With r2SCAN+rVV10//rev-vdW-DF2, we obtain for Rh(C2H4)2(acac) adsorbed on Rh(211) precovered with 1.7 acac per nm² (1.78 nm² cell, acac: acetylacetonate) (remark: the same calculation in rev-vdW-DF2 missed its lab check on clean surfaces; the slab's lower magnetic state isn't used) an adsorption energy (negative values indicate binding) of -2.01 eV. Calculations on a Ga atom (bonded to 2 N at 2.14 to 2.17 Å with an angle of 96°; 2.3 Å from the defect's centre; 0.2 Å into the GaN from the interface at the Ga face (0001) of GaN) at an N vacancy (charge -1; 1.3 Å into the GaN from the interface at the Ga face (0001) of GaN) in a stack of SiO2 on polar GaN surfaces with PBEsol ΔSCF on HSE06 geometries (remark: atoms' shifts narrowly missed their lab check; one small model of the interface; atoms move off their sites) yield a Ga 2p core-level shift (CLS) from the mean binding energy inside the GaN in the absence of the defect of -1.21 eV, a Ga 2p core-level shift in the initial-state approximation, relative to the average for atoms inside the GaN in the absence of the defect of -1.31 eV and a total Ga 2p BE shift minus its initial-state part (ref. mean line inside defect-free GaN) of 0.10 eV. With HSE06//r2SCAN+rVV10, we obtain for the reaction O(surface) + 1/2 S2(g) → S(surface) + 1/2 O2(g) on initially clean amorphous Al2O3 with 0.9 O atoms per nm² replaced by S (1.11 nm² cell) (remark: not checked against measurements; one patch of a glass that a learned potential made) a ΔE_r averaged over coverage from 0 to this value of 1.78 eV. Calculations on tantalum incorporated at one Si lattice site 5.6 Å beneath the ZrSi2(021) surface (Si-terminated) (axes c < a < b, Ta relaxes off the site) with BEEF-vdW on rescaled rev-vdW-DF2 geometries (remark: the same calculation in rev-vdW-DF2 missed its lab check on pure metals) yield a substitution energy of Ta for Si relative to bulk Ta and bulk Si of 1.90 eV. Calculations on the SiHI3* → SiHI2* + I* step on Ni-terminated δ-Ni2Si(100), indexed with b < a < c, at an Si precoverage of 15.3 nm⁻² (1.05 nm² cell) with rev-vdW-DF2 (remark: this method missed its lab check on clean surfaces' barriers) yield an activation barrier relative to the adsorbed reactant of 0.40 eV, an E_a of the reverse step, with the products adsorbed apart as the reference of 1.53 eV and a transition-state energy relative to the gas-phase reactant of -0.36 eV. With HSE06, we obtain for a Ta–O defect pair (Ta(Zr)–O(i)) in m-zirconia (charge 0, spin 1/2, about C1 symmetry, nucleus: Zr with 8 O at 2.08 to 2.36 Å, 2.11 Å from the atom with the most spin) (remark: this charge is never the stable one) a ⁹¹Zr quadrupole coupling constant C_Q of 26.3 MHz, an EFG asymmetry parameter η of 0.15, a ∫(ρ↑ − ρ↓) dV over the atom's Voronoi cell of -0.018 electrons, a N_s↑ − N_s↓ in the atom's PAW sphere of -0.003 electrons, a p contribution to the site's PAW-sphere spin magnetisation of -0.001 electrons and an atomic d spin population ρ_d (PAW sphere) of -0.014 electrons. Calculations on extra O atom at an interstitial site near the amorphous Al2O3/amorphous SiO2 interface (2.6 Å into the amorphous Al2O3 from interface 1, bonded to 1 Al + 1 Si at charge +1, bonded to 1 Al + 1 Si at charge -2) with TASK (remark: one site in one model; includes a wider rearrangement of the stack; the defect moves or rebonds away from this site; not converged with the cell's size; its depth differs with its charge; the same calculation in HSE06 missed its lab check) yield an effective correlation energy U (negative for negative-U behavior), charge state 0 of -0.58 eV. Calculations on the Cu(111)/bcc Ta(110) CSL heterointerface containing Ir (one solute atom per 0.78 nm², matched at 14:10 surface cells, rotated by 10.2°, Ta strained by 3.1% and -2.7%) with r²SCAN (remark: not checked against measurements; an idealized interface, with no sites tried inside the Ta; the conductor would break within itself first) yield an energy change on moving the solute from a substitutional site in bulk copper to the tantalum fracture surface (negative if bound) of -1.25 eV. With PBEsol ΔSCF on r2SCAN+rVV10 geometries, we obtain for a surface Hf atom (bonded to 6 O, and to O of the adsorbate; 3.0 Å below the adsorbate-free surface's top heavy atom) beside intact adsorbed SiMe3(OH) on amorphous HfO2 with 6.7 OH groups/nm² (coverage 0.84 per nm²) (remark: its lab check passed, but had no case like this; one small patch, and a learned potential made the glass; less sure for a transition metal in a compound) a Hf 4f7/2 CLS relative to the substrate component of 0.40 eV. Calculations on an ordered monolayer of the sulfonic acid C10H5F17O3S (R-SO3H → RSO3* + ½ H2, R = 1H,1H,2H,2H-perfluorodecyl) on Pt(111) (clean surface) (3 molecules per nm², 1 per cell) with rev-vdW-DF2 (remark: this kind of calculation missed its lab check) yield a monolayer thickness (top atom of the uncoated surface to top atom of the molecules, excluding H) of 13.2 Å. With HSE06, we obtain for the In_As point defect near the HfO2/In-terminated InAs(001) heterointerface (5.0 Å into the InAs from interface 2, the lower cation-terminated (001) face of InAs against HfO2, at a site bonded to 4 In) (remark: one site in one model; includes a wider rearrangement of the stack; its depth differs with its charge; this method missed its lab check) an effective correlation energy U (negative for negative-U behavior), charge state +3 of -0.26 eV. With DD-r2SCAN, we obtain for a Zn–Zr defect pair (Zn(In)–Zr(In)) in bixbyite indium oxide in Ia-3, #206 (in its lowest form at each charge) (remark: the pair may not be bound; not checked against measurements) an ε(+2/+1) − E_v of 0.66 eV, a pressure derivative of the (+2/+1) level position above the valence-band maximum of -14 meV/GPa and a d[E_C − ε(+2/+1)]/dP of 50 meV/GPa.